formula  system  theory  remark  result
SiO₂(101) (α-cristobalite, 4.9 single silanols/nm²)  band of the bend of OH bonded to Si (the higher in wavenumber of 2 such; one mode per cell) at the reacting site after the step Zn-O-H* + Hf(NMe2)4 → Zn-O-Hf(NMe2)3* + HNMe2 (earlier: ZnMe2 binds at O-H and loses Me as CH4, then H2O replaces the grafted group's Me with OH, releasing CH4), 1.6 nm² cell  rev-vdW-DF2  such values missed their lab check in r2SCAN+rVV10; the product may have lower forms  vibrational frequency in the harmonic approximation 1159 cm⁻¹
otherwise H-terminated Si(001)-2×1  band of the twist of GeH2 bonded to two Ge (one mode per cell) at the reacting site after the step Ge2H6(g) → Ge2H5* + H* (at the two atoms of one dimer (bare Si and bare Ge)), 2.4 nm² cell  rev-vdW-DF2  the product may have lower forms  vibrational frequency in the harmonic approximation 604 cm⁻¹
GaN  P_N–Be_Ga center, charge +1, C1 symmetry, local vibrational mode: the 3rd highest of 8, mainly a stretch of P-Be, in a phonon gap  HSE06 at r²SCAN's lattice  its lab check passed, but had no case like this  vibrational frequency in the harmonic approximation 516 cm⁻¹
HfO₂(001) (monoclinic, hydroxylated, 7.6 bridging OH/nm²)  band of the bend of OH bonded to two Hf (mixed with the antisymmetric Hf-O stretch of O bonded to three Hf; the 3rd highest in wavenumber of 4 such; 2 modes per cell) at the reacting site after the step O-H* + O-HfCl3* → (O)2HfCl2* + HCl (earlier: HfCl4 binds at O-H and loses Cl as HCl; one surface proton had also moved), 1.1 nm² cell  DFT-PBEsol  such values missed their lab check in r2SCAN+rVV10; the product may have lower forms  harmonic band position averaged over modes with intensities as weights 696 cm⁻¹
hydrogen-terminated germanium (100)-(2×1) with one hydrogen atom at each end of every dimer  band of the skeletal bend at N bonded to two C and Ge (mixed with the skeletal bend at Ge bonded to three Ge and N; the higher in wavenumber of 2 such; one mode per cell) at the reacting site after the step Ge-H* + Hf(NEtMe)4 → Ge-NEtMe* + HfH(NEtMe)3, 1.3 nm² cell  rev-vdW-DF2  the product may have lower forms  vibrational frequency in the harmonic approximation 361 cm⁻¹
hydroxylated α-Al₂O₃(0001) with a bridging OH density of 15.3 nm⁻²  band of the rock of CH2 bonded to C and Ru (mixed with the twist of CH2 bonded to C and Ru; rock of CH3 bonded to C; the highest in wavenumber of 3 such; one mode per cell) at the reacting site after the step Ru(dmbd)(CO)3 → Ru(dmbd)(CO)2* + CO (dmbd = 2,3-dimethylbutadiene), 1.4 nm² cell  rev-vdW-DF2  such values missed their lab check in r2SCAN+rVV10; the product may have lower forms  vibrational frequency in the harmonic approximation 1178 cm⁻¹
amorphous InGaZnO₄ surface model (OH coverage = 6.9 nm⁻²)  band of the wag of CH2 bonded to C and Zn (mixed with the rock of CH3 bonded to C; one mode per cell) at the reacting site after the step O-H* + ZnEt2 → O-ZnEt* + C2H6, 1.2 nm² cell  DFT-PBEsol  such values missed their lab check in r2SCAN+rVV10; one small patch, and a learned potential made the glass; the product may have lower forms  vibrational frequency in the harmonic approximation 1142 cm⁻¹
Si₃N₄ (amorphous, surface NH₂: 4.3 nm⁻², surface NH: 4.3 nm⁻²)  band of the Si-N stretch of NH2 bonded to Si (mixed with the wag of NH2 bonded to Si; the lower in wavenumber of 2 such; one mode per cell) at the reacting site before the step N-H* + SiMe3(NMe2) → N-SiMe3* + HNMe2, 1.2 nm² cell  r²SCAN+rVV10  such values missed their lab check in r2SCAN+rVV10; one small patch, and a learned potential made the glass  vibrational frequency in the harmonic approximation 772 cm⁻¹